Formula; Space group; System; Method; Bulk modulus [GPa]; experiment
ordered Ta0.25Nb0.75P; Pmm2; -; PET-OMAD-S (machine-learned potential); 183; -
O12Sb5Sc; R-3m; -; MACE-MPA-0 (machine-learned potential); 103; -
ZrTiN2; P4/mmm; -; GGA-PBE; 256; -
copper oxide (Cu2O); Pn-3m; -; revPBE; 99; bulk modulus = 110 GPa (cuprite, 300 K, adiabatic)
indium arsenide (InAs); P6_3mc; lattice fixed to that of InP; MACE-MPA-0+D3(BJ) (machine-learned potential); 87; unstrained InAs (zincblende, F-43m): bulk modulus = 60 GPa
CdHg4S5; I-4m2; -; SevenNet-0+D3(BJ) (machine-learned potential); 54; -
zinc indium scandium oxide (Zn2InSc3O8); R-3m; -; MACE-MPA-0 (machine-learned potential); 149; -
scandium vanadium boride (ScVB4); Pmmm; -; MACE-MPA-0 (machine-learned potential); 228; -
BiGe2SbTe5; P1; P1-ordered, unlike-pair fraction 56%; MACE-MPA-0 (machine-learned potential); 20; -
Ni-Pt-Pd compound Ni2PtPd; P4/mmm; -; EAM (force field); 184; -
yttrium scandium indium nitride (YSc2InN4); P4/mmm; -; GGA-PBE; 173; -
indium gallium phosphide (In2GaP3); I-4m2; -; GGA-PBE; 64; -
AlAs2Ga5P4; Cm; -; MACE-MPA-0 (machine-learned potential); 81; -
ordered ZnS0.2Te0.8; R3m; -; Stillinger-Weber (force field); 69; -
Fe-Pt-Ni compound Fe2Pt3Ni3; Pmm2; -; EAM (force field); 189; -
Cd2ZnS3; Imm2; -; DFT-LDA; 71; -
CN2Nb2Zr; P3m1; -; GGA-PBEsol; 301; -
lithium copper fluoride (Li4CuF5); I4/mmm; -; SevenNet-l3i5 (machine-learned potential); 63; -
ordered CdSe0.25S0.25Te0.5; P4/mmm; -; PET-OMat-S (machine-learned potential); 53; -
Hf-Mn-Al compound HfMn4Al8; I4/mmm; -; MACE-MPA-0 (machine-learned potential); 112; -
B3P2Sb; Imm2; -; PET-MAD-S 1.6 (machine-learned potential); 148; -
hafnium titanium vanadium nitride (Hf2TiVN4); P2/m; -; MACE-MPA-0 (machine-learned potential); 233; -
manganese titanium lead oxide (MnTi2PbO6); R3; -; PET-OMat-S (machine-learned potential); 115; -
ordered Si0.5Ge0.5; P3m1; -; GGA-PBEsol; 82; -
Ca-Mg-Y compound CaMg4Y; P-6m2; -; PET-OMat-S (machine-learned potential); 36; -
Cu-Au-Sn compound Cu6AuSn; P4/mmm; -; SevenNet-l3i5 (machine-learned potential); 132; -
Pb2HfTiO6; Amm2; -; SevenNet-0 (machine-learned potential); 109; -
barium mercury fluoride (BaHgF4); R-3m; -; GGA-PBEsol; 77; -
In3P2Sb; P3m1; -; PET-OMAD-S (machine-learned potential); 54; -
Ta-Ru-Cu compound TaRuCu2; P4/mmm; -; GGA-PBE; 200; -
CaZn2O3; P3m1; -; SevenNet-0 (machine-learned potential); 102; -
fcc Ir; Fm-3m; -; DFT-LDA; 401; bulk modulus = 370.37 GPa (cubic, 298 K)